Computed values

vdW-DF2 gives a two-dimensional crystal of Cl2CrO2Tl (Pmm2) (1 monolayer) a ΔEf of -1.25 eV per atom. DFT (LDA) gives BiCsSr (P4/nmm) (remark: doubtful: it includes the strain energy of another functional's geometry) a ΔEf of -0.76 eV per atom. PET-OMat-S (machine-learned potential) gives KNaTeBr6 (P312) a ΔEf of -1.11 eV per atom. DFT-r2SCAN predicts that La3PSb5Y3 (P1) has a ΔEf of -1.50 eV per atom.